With PET-MAD-S 1.6+D3(BJ) (machine-learned potential), we obtain for tetragonal rutile tin dioxide (biaxially strained by +1.5% in the (110) plane) an E_strain of 8.536 meV atom⁻¹ and a mean in-plane stress (negative in compression) of 7.448 GPa.